Task: estimate the ωB97M-V//ωB97X-D3(BJ) result for the gas-phase reaction PtF5I + HI → PtF4I2 + HF (remark: this method missed its lab check on activation energies; a lower saddle may exist; one step's saddle wasn't found in DFT; strong spin-orbit coupling is left out).
Answer: transition-state enthalpy at 298 K (relative to the separated reactants, triplet path, step 2 of 2) -161.8 kJ/mol

Task: estimate the PW6B95-D3(BJ)//ωB97X-D3(BJ) result for the gas-phase ligand exchange Al(CH3)2Cl + TiCl4 → Al(CH3)Cl2 + Ti(CH3)Cl3 (remark: not checked against measurements; the saddle lies below the separated products; part of the path wasn't followed, so the barrier may be higher).
Answer: transition-state enthalpy at 298 K (relative to the separated reactants, singlet path) -6.6 kJ/mol

Task: estimate the ωB97M-V//ωB97X-D3(BJ) result for the insertion reaction AlCl3 + GeH2 → Al(GeH2Cl)Cl2 in the gas phase (remark: this method missed its lab check on activation energies).
Answer: transition-state enthalpy at 298 K (relative to the separated reactants, singlet path, step 2 of 2) -95.8 kJ/mol

Q: What does PW6B95-D3(BJ)//ωB97X-D3(BJ) give for the gas-phase ligand exchange SnCl4 + BBr3 → SnBrCl3 + BBr2Cl (remark: not checked against measurements; part of the path wasn't followed, so the barrier may be higher)?
A: The transition-state enthalpy at 298 K (relative to the separated reactants, singlet path) is 42.7 kJ/mol.

Task: estimate the ωB97M-V//ωB97X-D3(BJ) result for the gas-phase oxygen transfer Ir(EtCp)(CO) + N2O → IrO(EtCp)(CO) + N2 (remark: this method missed its lab check on activation energies; strong spin-orbit coupling is left out; a far lower saddle may exist).
Answer: transition-state enthalpy at 298 K (relative to the separated reactants, singlet path, step 1 of 2) -28.8 kJ/mol

Task: estimate the PBE0-D3(BJ)//ωB97X-D3(BJ) result for the gas-phase reaction RhF6 + HCl → RhClF5 + HF (remark: the same calculation in ωB97M-V missed its lab check on activation energies; DFT didn't confirm the whole path).
Answer: transition-state enthalpy at 298 K (relative to the separated reactants, quartet path, step 2 of 2) -2.4 kJ/mol

Task: estimate the CCSD(T)//ωB97X-D3(BJ) result for the formation of IrO(CH2CHCH2)(CO)2 and N2 from Ir(CH2CHCH2)(CO)2 and N2O by gas-phase O-atom transfer (remark: the same calculation in ωB97M-V missed its lab check on activation energies; a far lower saddle may exist; its basis overbinds saddles with such heavy atoms, so the barrier is probably too low).
Answer: transition-state enthalpy at 298 K (relative to the separated reactants, singlet path, step 2 of 2) 166.0 kJ/mol

Q: What does ωB97M-V//ωB97X-D3(BJ) give for the gas-phase protolysis Co(EtCp)2 + HI → Co(EtCp)I + EtCpH (EtCpH: 1-ethylcyclopentadiene) (remark: this method missed its lab check on activation energies)?
A: The transition-state enthalpy at 298 K (relative to the separated reactants, doublet path, step 2 of 2) is 46.3 kJ/mol.

Task: estimate the ωB97M-V//ωB97X-D3(BJ) result for the gas-phase metathesis reaction Co(C5H7O2)2 + SiH2I2 ⟶ Co(C5H7O2)I + SiH2IOC(CH3)(CHC(CH3)(O)) (acac: acetylacetonate) (remark: not checked against measurements).
Answer: transition-state enthalpy at 298 K (relative to the separated reactants, quartet path, step 2 of 2) 9.3 kJ/mol

Task: estimate the ωB97M-V//ωB97X-D3(BJ) result for the gas-phase protolysis Pt(CH3)2(cod) + PH3 → Pt(CH3)(PH2)(cod) + CH4 (cod: 1,5-cyclooctadiene) (remark: this method missed its lab check on activation energies).
Answer: transition-state enthalpy at 298 K (relative to the separated reactants, singlet path, step 2 of 2) 101.1 kJ/mol

Task: estimate the PW6B95-D3(BJ)//ωB97X-D3(BJ) (ωB97X-V for some structures) result for W(CH3)F5 + Al(CH3)3 → W(CH3)2F4 + Al(CH3)2F (gas-phase ligand exchange) (remark: not checked against measurements).
Answer: transition-state enthalpy at 298 K (relative to the separated reactants, singlet path, step 2 of 2) -97.5 kJ/mol

Q: What does CCSD(T)//ωB97X-D3(BJ) give for the gas-phase reaction Pt(CH2CHCH2)2 + HI → Pt(CH2CHCH2)I + CH3CHCH2 (remark: the same calculation in ωB97M-V missed its lab check on activation energies; its basis overbinds saddles with such heavy atoms, so the barrier is probably too low)?
A: The transition-state enthalpy at 298 K (relative to the separated reactants, singlet path, step 1 of 2) is 18.9 kJ/mol.